Calculated properties

Task: estimate the DFT (PBEsol) result for tetragonal CoCu$_{2}$Al$_{3}$ (space group P4/mmm, No. 123).
Answer: atomic volume 12.3 Å³ per atom

Task: estimate the DFT (PBEsol) result for Ba2HgZnO4 (space group P4/mmm) (+1% biaxial strain in the (001) plane).
Answer: calculated energy band gap 0.00 eV

Q: What does LDA (VWN) give for hexagonal AlBNAs (space group P$\bar{6}$m2, No. 187) ((0001) biaxial strain, ε = +1%)?
A: The calculated energy band gap is 0.54 eV.

Task: estimate the SevenNet-l3i5 (machine-learned potential) result for trigonal CdGe$_{2}$Te$_{3}$ (space group P$\bar{3}$m1, No. 164).
Answer: G$_{H}$ 18.78 GPa, Hill-averaged Young's modulus 49.58 GPa, elastic stiffness coefficient c$_{11}$ 74.33 GPa, elastic stiffness coefficient c$_{12}$ 28.72 GPa, elastic stiffness coefficient c$_{13}$ 33.99 GPa and elastic stiffness coefficient c$_{33}$ 70.98 GPa